Simulation summary

Compound; Symmetry; System; Method; Remark; Formation enthalpy [eV]
NiAgS4; P2/c; neutral S_Ni, 24-atom cell, from the pure elements; hybrid DFT (HSE06); doubtful: it includes the strain energy of another functional's geometry; 2.08
Na2Ga2O2SSe; Pm; neutral V_Se, 32-atom cell, from the pure elements; r2SCAN+D3(BJ); -; 2.76
SrSnO3 (strontium stannate); P21/m; neutral V_O (site 1 of 3), 30-atom cell, from the pure elements; DFT-PBEsol; -; 2.55
TaFe2Ni9; P4/mmm; neutral V_Fe, 48-atom cell, from the pure elements; DFT-PBEsol; -; 1.59